First-principles data

[HISS] substitutional nitrogen impurity (N_O) in amorphous InGaZnO4, O site with Ga–O = 1.92 Å and Zn–O = 1.94, 1.99, 2.06 Å before defect formation (remark: a learned potential made the glass; not checked against measurements, and a related check on crystals missed; a single hole may be bound too weakly; one site in one model): transition level below conduction band (+1/0) = 1.37 eV, transition level below conduction band (0/-1) = 1.84 eV, transition level above valence band (+1/0) = 2.06 eV, transition level above valence band (0/-1) = 1.59 eV